Compound	Case	Functional	Remark	Result
amorphous SiO2 with 4.1 OH groups/nm²	N atom (in a molecule with no bond to the surface; bonded to H and 2 C) of intact adsorbed pyrrole, adsorbate coverage of 0.69 per nm²	r2SCAN ΔSCF on r2SCAN+rVV10 geometries	its lab check passed, but had no case like this; one small patch, and a learned potential made the glass; the surface is metastable, as it has a lower form	N 1s core-level binding energy (CLBE, from the surface's pre-adsorption vacuum level, aligned to one measured peak) 406.08 eV
amorphous Si3N4 (NH2: 4.3 nm⁻², NH: 4.3 nm⁻²)	surface N atom (bonded to 3 Si, and to W of the adsorbate; 1.5 Å below the adsorbate-free surface's top heavy atom) beside intact adsorbed WF6, adsorbate coverage of 0.86 per nm²	PBEsol ΔSCF on r2SCAN+rVV10 geometries	its lab check passed, but had no case like this; one small patch, and a learned potential made the glass; the surface is metastable, as it has a lower form; partly dissociated, with a bond stretched by over 18%	N 1s core-level binding energy (CLBE, from the surface's pre-adsorption vacuum level, aligned to one measured peak) 402.32 eV; N 1s relative binding energy (substrate line set to zero) 1.15 eV